compound  space group  method  Curie transition temperature [K]  mean-field transition temperature TMF [K]  Weiss constant θ [K]  spin wave (SW) bandwidth WSW [meV]
PtMgRa₂O₆  Fm3̄m  DFT (r2SCAN)  278  353  353  126
Pt₅Pd₃  P4/mmm  DFT (r2SCAN)  181  229  228  601